Simulation summary

## CHCOH* dissociation into COH* and CH* on Ni(111)
optB88-vdW//rev-vdW-DF2 results
remark: not checked against measurements
ΔE of reaction with adsorbates at infinite separation: -0.04 eV

## bare Ru(0001), reaction RuCpEt(CO)2 → Ru(C5H5)Et(CO)* + CO* (RuCpEt(CO)2 = dicarbonyl(cyclopentadienyl)(ethyl)ruthenium) at a full inhibitor layer of bis(dimethylamino)dimethylsilane (bound by SiMe2(NMe2)2 → SiC6H17N2* + ½ H2; 1.9 per nm²), 1.57 nm² cell, gas at 10 Pa
transition-state theory on optB88-vdW//r²SCAN+rVV10 results
remark: not checked against measurements; an unconfirmed saddle; the inhibitors move aside, over an unknown barrier; with estimated vibrations
log10 of the first-order rate constant for reaction of the adsorbed species, in s⁻¹, at 250 °C: -2.3

## rock salt AlN with In on 33.3% of the cation sites, stress-free, one quasi-random Al32In16N48 cell
HSE06 on r²SCAN+rVV10 geometries results
remark: the same calculation in r2SCAN+rVV10 missed its lab check
total energy difference with respect to the wurtzite phase: 560.3 meV per formula unit

## gas-phase dissociative ionization e⁻ + Me-amd → CH3NC(CH3)NCH2 + H⁺ + 2 e⁻, parent molecule: the neutral radical of the N,N'-dimethylacetamidinato ligand
B2GP-PLYP-D3(BJ)//ωB97X-D3(BJ) results
remark: not checked against measurements
thermodynamic threshold energy at 0 K: 15.17 eV

## B in place of one Ta atom 0.8 Å below the Si-terminated TaSi2(10-12) surface, B relaxes off the site
rev-vdW-DF2 results
remark: this method missed its lab check on pure metals; a host atom moved far off its site; metastable, as the impurity lies lower away from the site
ΔE_sub (B from BH₃(g) − 3/2 H₂(g), Ta to Ta(s)): 1.97 eV

## Ag (No. 225), Rh_Ag at the (111) CTB
r2SCAN results
remark: this method missed its lab check
Δγ per 1% of sites (dilute random solution estimate): 1.2 mJ/m²

## cubic GaP, interstitial Ru atom
DD-RSH-CAM results
remark: a lower state may be missing; a charge may not be stable; this method missed its lab check
lower limit of the stable charge states: -2 e

## an intermediate of the gas-phase ligand exchange TiF4 + AlH(CH3)2 → TiHF3 + Al(CH3)2F, singlet, with both the old and the new bonds
PW6B95-D3(BJ)//ωB97X-D3(BJ) results
remark: not checked against measurements
enthalpy relative to the separated reactants at 298 K: -100.4 kJ mol⁻¹

## atomic O adsorbed on H-covered Co(0001) (1 ML H in fcc sites), surface concentration 1.19E14 cm-2
rev-vdW-DF2 results
remark: at best metastable, as a reacted form is lower in r2SCAN+rVV10; a bond of the surface opens
min. d(O–Co), adsorbate O to surface Co: 1.82 Å

## aqueous HF + Si(NH₂)₃(NHSi(NH₂)₃) reaction that gives SiF(NH₂)₃ + Si(NH₂)₄, purely implicit solvation in pure water, undissociated molecules at 1 M
LC-ωPBE-D3(BJ)/SMD//B3LYP-D4 results
remark: checked against only a few measurements; the continuum hydrates HF too weakly
reaction free energy at 25 °C: -85.2 kJ mol⁻¹

## diamond cubic Si, defect pair of Sn on a lattice site and Zn on a lattice site, charge -1, spin 1/2, about C3v symmetry, nucleus: Si with 4 Si at 2.35 to 2.36 Å, 3.91 Å from the atom with the most spin, mean of 3 alike
r²SCAN on HSE06 geometries results
remark: the isotropic part lacks core polarization
isotropic HFCC of ²⁹Si: -17.4 MHz
²⁹Si anisotropic HFCC A_aniso (A∥ = A_iso + 2A_aniso): -3.78 MHz

## the gas-phase dissociative electron attachment e⁻ + CF2CFCF2 → C2F3 + CF2⁻, parent molecule: pentafluoroallyl radical
ωB97M-V//ωB97X-D3(BJ) results
remark: not checked against measurements
thermodynamic threshold energy at 0 K: 3.12 eV

## gas-phase dissociative ionization e⁻ + AlH2(SMe) → AlH(SMe) + H⁺ + 2 e⁻
CCSD(T)//ωB97X-D3(BJ) results
remark: not checked against measurements
thermodynamic threshold energy at 0 K: 17.18 eV

## InGaZnO₄ quenched into the amorphous state at 3 K ps⁻¹, In atom (neighbours O at 2.02, 2.07, 2.12, 2.22 and 2.25 Å; nearest metal Ga at 3.07 Å; 2.33 Å from the defect) at an O vacancy (charge +2; the missing O was bonded to 3 In and 1 Zn; nearest metals In at 2.2 Å, In at 2.3 Å, In at 2.6 Å, Zn at 2.7 Å and Ga at 3.1 Å)
r2SCAN results
remark: not checked against measurements; a learned potential made the glass; without the cell's charged background, about 0.2 eV higher per unit of positive charge; with the core hole its sign may differ
ΔEB(In 1s, initial state) with respect to the pristine-film In average: 0.30 eV
initial-state In 1s core-level binding energy shift relative to the same atom in the defect-free structure: 0.80 eV

## gas-phase reaction Al(N(CH3)2)2(MeCp) → Al(N(CH3)2)(CH3N)(MeCp) + CH3
RPBE//PBE0-D3(BJ) results
remark: not checked against measurements
heat of reaction, ΔH, at 298 K: 290.2 kJ mol⁻¹

## gaseous Cu(NMe2)2, name: bis(dimethylamido)copper
r²SCAN-D4//ωB97X-D3(BJ) results
remark: not checked against measurements; the double hybrid and the other functionals disagree
vertical ionisation energy (VIE): 6.56 eV
electron affinity (vertical): 0.81 eV
adiabatic electron affinity (EA_a): 1.08 eV

## Li + Ir system (two neutral atoms in free space), state: lowest found, energy reference: free atoms
scalar-relativistic r²SCAN results
remark: not checked against measurements
pair interaction energy at an interatomic distance of 0.4 Å: 716.3 eV
pair interaction energy at an interatomic distance of 0.45 Å: 511.7 eV
pair interaction energy at an interatomic distance of 0.5 Å: 372.2 eV
pair interaction energy at an interatomic distance of 0.6 Å: 206.9 eV

## gaseous ClF3, name: chlorine trifluoride
binary-encounter-Bethe (BEB) theory on Hartree-Fock orbitals with an ωB97M-V threshold results
remark: not checked against measurements
electron-impact TICS at 15 eV: 0.111 Å²
electron-impact TICS at 20 eV: 0.623 Å²
electron-impact TICS at 30 eV: 2.24 Å²
electron-impact TICS at 50 eV: 4.24 Å²
electron-impact TICS at 70 eV: 5.14 Å²
electron-impact TICS at 100 eV: 5.59 Å²

## clean (110) surface of molybdenum, O atom (in OH; bonded to H, and to 3 Mo of the surface; one of 2 alike) of reacted H2O2 (split into 2 × OH (on Mo)), areal coverage of 0.89 per square nanometer
r²SCAN ΔSCF on r²SCAN+rVV10 geometries results
remark: other products may be lower
O 1s core-level binding energy relative to EF (calibrated against one experimental peak): 532.39 eV

## wurtzite ZnO containing 16.7 at.% magnesium relative to total cations, (0001) film, biaxial strain ε = +1%, one quasi-random cation arrangement in a Zn₄₀Mg₈O₄₈ cell
LDA results
remark: not checked against measurements
c-axis longitudinal speed of sound under open-circuit conditions: 6.51 km/s

## 4H-SiC, defect pair of a substitutional O impurity at the C site and a C-site vacancy, 4H polytype, charge +1, spin 1/2, on the hexagonal site of C and the quasi-cubic site of C, about Cs symmetry, nucleus: Si with 3 C at 1.87 to 1.91 Å and 1 Si at 2.62 Å, with the most spin, mean of 2 alike
HSE06 results
remark: the isotropic part lacks core polarization
²⁹Si HFC Axx (principal value of smallest magnitude): -189 MHz
²⁹Si hyperfine parameter A2 (principal values ordered by magnitude): -192 MHz
silicon-29 hyperfine interaction along the principal axis of strongest coupling: -281 MHz

## dehydrated amorphous SiO₂ with strained, exposed Si sites and 1.4 free OH/nm², C atom (bonded to H and 2 C; one of 4 alike) of intact adsorbed benzotriazole, areal coverage of 0.69 per square nanometer
PBEsol ΔSCF on r²SCAN+rVV10 geometries results
remark: its lab check passed, but had no case like this; one small patch, and a learned potential made the glass; the surface is metastable, as it has a lower form
C 1s binding energy (referenced to the vacuum level of the adsorbate-free surface, calibrated to one measured line): 291.40 eV

## Al-Ti compound Al₂Ti (No. 65), off-stoichiometric with 0.2 at% extra Al, axes chosen so that a < b
RPBE + dilute-defect thermodynamics results
remark: the same calculation in r2SCAN missed its lab check on diffusion in compounds
effective diffusion activation energy along [100] at 300 °C, Al vacancy mechanism, sum of formation and migration energies: 2.92 eV
effective diffusion activation energy along [100] at 300 °C, Ti vacancy mechanism, sum of formation and migration energies: 2.74 eV
Ea = E_f + Em for diffusion along [100] mediated by Al antisite-vacancy pairs at 300 °C, effective value: 2.53 eV
Ea = E_f + Em for diffusion along [100] mediated by Ti antisite-vacancy pairs at 300 °C, effective value: 5.13 eV
total effective diffusion barrier (formation + migration) for Al_i along [100] at 300 °C: 3.30 eV

## monoclinic HfO₂, defect pair of an interstitial H atom and the O self-interstitial, charge 0, spin 1/2, about C1 symmetry, nucleus: Hf with 8 O at 2.09 to 2.38 Å, 2.19 Å from the atom with the most spin
PBEsol on HSE06 geometries results
remark: this charge is never the stable one; the isotropic part lacks core polarization
¹⁷⁷Hf Fermi contact hyperfine interaction: -12.0 MHz
b(¹⁷⁷Hf) in A∥ = a + 2b: -0.51 MHz

## SiF₂Br + I channel of gas-phase SiF₂BrI dissociation
r²SCAN-D4//ωB97X-D3(BJ) results
remark: not checked against measurements
bond dissociation energy at 0 K: 3.15 eV

## Ni single atom on free-standing 1H-phase MoS₂ monolayer with one Nb dopant occupying one Mo site, where the adatom comes to rest
r²SCAN+rVV10 results
remark: this method missed its lab check
distance from the sheet's mid-plane: 2.61 Å

## Zr-N cleavage by F⁻(aq) in Zr(OH)₃-NH₂ (oxidized Zr nitride surface, cluster model), explicit solvation by 3 further H2O, 1 mol dm⁻³ etchant, mechanism in which the metal first coordinates the new ligand
ωB97M-V/C-PCM//B3LYP-D4 results
remark: this method missed its lab check; the change with temperature is unreliable; the metal has fewer neighbors than in many solids, so may react far more easily than its film; the metal may hold too few waters; ωB97M-V's barriers on metals are below measured ones
common logarithm of the transition-state theory (TST) rate per bond per second in 1 molar etchant at 80 °C: 5.6

## a-Al₂O₃ with a surface OH coverage of 7.2 per nm², reaction O-H* + WCl5 → O-WCl4* + HCl at a full inhibitor layer of acetylacetone (enol) (bound by Hacac + OH* → C5H7O2* + H2O; 3.6 per nm²), 1.11 nm² supercell
HSE06-D3(BJ)//r²SCAN+rVV10 results
remark: not checked against measurements; a surface atom is drawn up, over an unknown barrier; an unconfirmed saddle; one patch of a glass that a learned potential made; the slab has a lower form
apparent barrier (transition state vs. separated reactants): 0.96 eV
barrier height measured from the adsorbed state: 1.70 eV
shift of the transition-state energy by the inhibitor, inhibited less uninhibited surface, each at its best site: 2.50 eV

## clean TiN(100), reaction [C2H3O2]* + Mo(PhEt)2 → [C2H3O2]Mo(PhEt)* + PhEt (Mo(PhEt)2 = bis(ethylbenzene)molybdenum) at a full inhibitor layer of acetic acid (bound by AcOH → C2H3O2* + ½ H2; 5.6 per nm²), 1.78 nm² surface unit cell, gas-phase pressure of 10 Pa
transition-state theory on optB88-vdW//r²SCAN+rVV10 results
remark: not checked against measurements; with estimated vibrations
−kB d ln k_des/d(1/T) of the gaseous product at 250 °C: 0.67 eV
log10 of the desorption rate constant of the gaseous product in s⁻¹ at 250 °C: 9.7

## gas-phase reaction W(vtms)(CO)5 → W(vtms)(CO)4 + CO, vtms: vinyltrimethylsilane
CCSD(T)//PBE0-D3(BJ) results
BDE_298: 125.2 kJ mol⁻¹

## nickel antimonide (Ni₅Sb₂) (No. 12), r²SCAN geometry, b < c < a setting
LAK + Boltzmann transport with a constant mean free path results
remark: not checked against measurements
orbital contribution to the transverse MR ratio (3-axis avg., B·λ = 100 T·nm): 3.8 %
orbital contribution to the transverse MR ratio (3-axis avg., B·λ = 1000 T·nm): 74 %
orbital LMR at B × MFP = 100 T nm (mean of three axes): 2.2 %
orbital LMR at B × MFP = 1000 T nm (mean of three axes): 32 %

## initially bare Pt(110), after adsorbing 1.1 Cl per nm², 0.87 nm² cell
RPBE//r²SCAN+rVV10 results
remark: its electronic state is in doubt; r2SCAN+rVV10 missed its lab check on level shifts; r2SCAN+rVV10's magnetism here may be an artefact
WF: 5.25 eV
work function change relative to the unmodified surface: 0.14 eV